## Mg₂Ba₂Sb₃ (C2/m), hole carriers
r²SCAN + spin-orbit coupling results
remark: The undoped crystal's own electrons and holes change the coefficient by 10 μV/K or more up to 10¹⁸ per cm³ at 600 K and up to 10¹⁹ at 900 K, and the second set's often at heavier doping and lower temperature too. Those values hang on the gap, and on giving electrons and holes the same relaxation time. r2SCAN usually makes a gap too narrow. HSE06 gives these bands a gap of 0.68 eV
Seebeck coefficient at 300 K (doping 1e+21 per cm³): -3 μV/K

## wadeite (ZrK₂Si₃O₉), electrons in the conduction band
HSE06 + spin-orbit coupling results
Seebeck coefficient at 300 K (doping 1e+21 per cm³): -45 μV/K

## C14 Al₂Hf (P6₃/mmc), electrons in the conduction band
HSE06 + spin-orbit coupling results
Seebeck coefficient at 300 K (doping 1e+20 per cm³): -15 μV/K

## TlHgCl3 (Pnma), electrons
HSE06 + spin-orbit coupling results
Seebeck coefficient at 300 K (doping 1e+21 per cm³): -27 μV/K